DFT results

With PBE+rVV10L, we obtain for In2AsSb (P4mm) (starting from the P4mm structure) (remark: doubtful) a N(E) within ~0.4 eV of EF of 0.360 states/eV per atom.
Calculations on NaFeO2 (R-3m) (spins ferromagnetic) with GGA-PBEsol (remark: doubtful: the run may have ended in a false, metastable or unconverged electronic or spin state) yield a net magnetization of 0.00 Bohr magnetons per atom.
With PBEsol+D3(BJ), we obtain for Rb2LiBiCl6 (P4/mmm) a harmonic average of the effective mass of holes over crystal directions of 1.921 m₀.
With r²SCAN, we obtain for BaTaO3 (Pm-3m) a B0 of 196 GPa.